{"formula": "B2AsP", "sg": "Pna2_1", "xc": "a model fitted to full electron-phonon transport (PBEsol, on bands fitted to HSE06's, with spin-orbit coupling)", "best power factor with electrons, as a mean over directions, by a model fitted to full matrix elements [μW/(cm K²)]": 110}